At the vdW-DF3-opt1 level, the (11-20) face of Pt2YGe [P6_3/mmc] (10.8 Å thick film) shows a theoretical band gap of 0.00 eV.
At the mBEEF level, NbHf5B4 [P4/m] shows a theoretical band gap of 0.00 eV.
According to r2SCAN+D3(BJ), a 2D form of Sn3TiS8 [P2/m] (1 ML) has a theoretical band gap of 0.83 eV.
According to HSEsol, the (100) face of Ga3ZnCa [I4mm] (6.2 Å thick film) has a theoretical band gap of 0.00 eV.
According to HSE, the (110) face of Zn4Rh5Si [P4/mmm] (6.2 Å thick film) has a theoretical band gap of 0.00 eV.
According to r²SCAN, the (010) face of CuPdSr3 [P2_1/m] (8.3 Å thick film) has a theoretical band gap of 0.00 eV.
At the HISS level, ThNa2As2 [P-3m1] shows a theoretical band gap of 1.95 eV.
According to HISS, MgCa2S3 [Immm] has a theoretical band gap of 4.17 eV.